Compound & Symmetry & System & Theory & Average DOS within approximately ±0.4 eV of the Fermi level [states/eV per atom] \\
\hline
Ag2SnSb & P21/m & neutral tin antisite on the silver site (site 1 of 2), periodic cell with 32 atoms & PBEsol & 0.389 \\
Sr8In2P & P-1 & neutral missing strontium atom (6-fold site), periodic cell with 33 atoms & PBEsol & 0.922 \\
SrPdP & P213 & - & SCAN+rVV10 & 0.369 \\
Zr3TaS8 & R-3m & tantalum-site bismuth, 1/4 substitution & LDA & 0.265 \\